Simulation summary

O vacancy in the vicinity of the a-SiO₂/a-HfO₂ interface, in the amorphous SiO₂, 1.5 Å away from interface 1 by r2SCAN (remark: one site in one model; the same calculation in HSE06 missed its lab check) → (+2/0) charge transition level above the VBM of amorphous HfO₂ 2.64 eV